crystal & system & method & remark & O 1s binding energy relative to the average for oxygen in the defect-free film [eV] \\
\hline
amorphous InGaZnO4 of low density (5.53 g/cm³) & O atom (of a hydroxyl; neighbours Zn at 1.96 Å (which has 5 O), In at 2.14 Å (5 O); H at 0.987 Å; 0.99 Å from the defect) at interstitial H (charge -1; as a hydroxyl; nearest metals Zn at 2.3 Å, In at 2.6 Å, Zn at 2.9 Å, In at 2.9 Å and Ga at 2.9 Å) & r2SCAN ΔSCF & a learned potential made the glass; metals trap two of the electrons, and in HSE06 such forms are almost never as stable as charge +1; without the cell's charged background, about 0.2 eV higher per unit of positive charge & 0.67 \\